DFT results

| compound | symmetry | method | remark | magnetic moment per atom [μB per atom] | experiment |
|---|---|---|---|---|---|
| Heusler Co2MnSn | - | DFT (PBE) | - | 1.26 | saturation moment per atom = 1.27 μB |
| BaYCuAs2 | R3m, no. 160 | r2SCAN meta-GGA | - | 0.00 | - |
| K3Pd4Bi4 | Pm, no. 6 | r²SCAN+rVV10 | - | 0.00 | - |
| Tl2SeO4 | Pnma | r²SCAN+rVV10 | - | 0.00 | - |
| K3Cl2F5 | P-3m1, no. 164 | HSE06 hybrid DFT | - | 0.00 | - |
| LiRh2Sn | Fm-3m | DFT (PBE) | - | 0.00 | - |
| LiBeSb | P6_3mc, no. 186 | HSE06 hybrid DFT | - | 0.00 | - |
| LaAg2 | Imma, no. 74 | r2SCAN meta-GGA | - | 0.00 | - |
| ThMgH6 | R-3m | r2SCAN meta-GGA | - | 0.00 | - |
| Ca2Zn | Pnma, no. 62 | r²SCAN+rVV10 | - | 0.00 | - |
| TaNiPt2 | Pmmn | r²SCAN+rVV10 | - | 0.00 | - |
| RuSi2 | Cmce, no. 64 | r2SCAN meta-GGA | - | 0.00 | - |
| NaLaSe2 | R-3m, no. 166 | HSE06 hybrid DFT | - | 0.00 | - |
| Hf2TiN | Amm2, no. 38 | r2SCAN meta-GGA | - | 0.00 | - |
| ThPdAs2 | P4/nmm | r2SCAN meta-GGA | the magnetic order is undecided | 0.04 | - |
| Zn4AlPS4 | I-4, no. 82 | r2SCAN meta-GGA | - | 0.00 | - |
| NaTiO(PO4) | Cc, no. 9 | r²SCAN+rVV10 | - | 0.00 | - |
| ZnPt3O6 | Cmmm, no. 65 | r2SCAN meta-GGA | - | 0.00 | - |
| Lu2Ni2Pb | I41/amd | r²SCAN+rVV10 | - | 0.00 | - |
| KZn4Sb3O12 | R3, no. 146 | r2SCAN meta-GGA | - | 0.00 | - |
| LiZnO | R-3m | rev-vdW-DF2 | - | 0.00 | - |
| LiYTe2 | R-3m, no. 166 | r²SCAN+rVV10 | - | 0.00 | - |
| Y2TcSi2 | C2/m, no. 12 | r2SCAN meta-GGA | - | 0.00 | - |
| CsLiPb2 | R-3m, no. 166 | r2SCAN meta-GGA | - | 0.00 | - |